formula & symmetry & functional & result \\
\hline
Al1 Cu1 Hg2 S4 & I-4 & r²SCAN+D3(BJ)-ATM & conduction-band effective mass 0.11 m_0 \\
Nb1 Pt1 Ta2 & P4/mmm & PBEsol & θ$_{D}$^el 274.7 K \\